Crystal & System & Functional & Theoretical VBM–CBM gap [eV] \\
\hline
Mo$_2$SSe$_3$ & sheet, +0.8% uniaxial strain along the shortest lattice vector & DFT (LDA) & 1.62 \\